## CaLuSe₂ (R3̄m, #166)
r2SCAN results
ΔHf: -2.0 eV atom⁻¹

## ScAlCO (P3̄m1, #164)
r²SCAN, of the electrons alone, at long wavelengths results
refractive index n: 2.780
double refraction: 0.472

## BaSrNI (P2/m, #10)
HSE06 results
theoretical bandgap: 2.1 eV

## Cu3TaTe2Se2 (Cmm2)
r2SCAN results
CBM effective mass: 1.03 m₀

## GaSe (P6̄m2, #187)
r2SCAN results
high-frequency dielectric constant ε∞ (r2SCAN): 6.86
expt.: electronic permittivity 6.73 (ε, in the basal plane, infrared reflectivity)

## SmThN₂Cl (P3m1, #156), temperature: 300
r2SCAN results
r2SCAN-BTE phonon thermal conductivity at room temperature, maximised over all directions: 9.99 W/m·K
lattice contribution to the thermal conductivity at room temperature (directional average, single isotope per element, r2SCAN + BTE): 7.39 W/m·K
4ph scattering rate Γ_4ph normalised by the total rate for heat-carrying modes at room temperature (BTE with r2SCAN force constants): 10 %
cutoff MFP giving half of the total lattice thermal conductivity at room temperature by the BTE with the r2SCAN meta-GGA: 29.3 nm

## Nb4Tc3Pd (Im-3m)
r²SCAN+rVV10 results
ΔHf: -0.3 eV atom⁻¹

## LiMg2Pt3Sb3 (Imm2)
r2SCAN results
mean atomic volume: 20 Å³/atom

## TmAg₂AsS₄ (Cm, #8)
r²SCAN+rVV10 results
calculated density: 6.06 g/cm³

## Rb₂Ba₂O₃ (I2₁3, #199)
r2SCAN results
mean atomic volume: 24 Å³/atom

## Ge₂S₃ (Cmcm, #63)
HSE06 results
theoretical bandgap: 2.4 eV

## α-GeS (Pnma)
PBEsol results
net magnetization: 0.0 μB/atom